DFT results

Calculations on Ag2HgGeS2Te2 (Fmm2, #42) with PET-OMAD-S (machine-learned potential) yield an E_f of -0.11 eV per atom.

Calculations on InGa5Sb6 (P3m1, #156) ((10-10) plane strained biaxially by -2%) with r2SCAN yield a lowest q = 0 optical phonon frequency ν_opt (minus sign if imaginary) of 26.06 cm⁻¹.

Calculations on Pd3TeS3Se2 (Cm, #8) with PBEsol yield an average volume per atom of 18.5 Å^3/atom.

Calculations on KNaHOCl (Pm, #6) with r2SCAN+D3(BJ) yield a calculated energy band gap of 4.57 eV.